DFT results

Task: estimate the r2SCAN on HSE06 geometries result for a vacancy of Ti in rutile TiO2 (space group P42/mnm) (charge 0, spin 1, about C1 symmetry, nucleus: Ti with 6 O at 1.75 to 2.41 Å, 3.12 Å from the atom with the most spin) (remark: the state is in doubt; in a test radical the isotropic part was over 25% off the all-electron value).
Answer: ⁴⁷Ti Fermi contact term a_iso -0.18 MHz and dipolar hyperfine constant T for ⁴⁷Ti (A∥ = a_iso + 2T) -0.69 MHz